First-principles data

A surface Hf atom (bonded to 6 O; 1.7 Å below the adsorbate-free surface's top heavy atom; one of 3 alike) beside reacted SiH2 (turned into H3OSi (with OH from the slab, on O)) on a-HfO2 with OH coverage of 6.7 nm⁻² (θ = 0.84 nm⁻²) was studied in r²SCAN+rVV10 (remark: one small patch, and a learned potential made the glass; other products may be lower), where its shortest bond length Hf-O equals 2.02 Å and its longest bond length Hf-O equals 2.37 Å.